First-principles data

## RhCrV$_4$ in P2/m
HSE06 hybrid DFT results
computed VBM–CBM gap: 0.0 eV

## SnRhTe (001) in P2$_1$/c, 12.0 Å thick film
HSE06 hybrid DFT results
computed VBM–CBM gap: 0.0 eV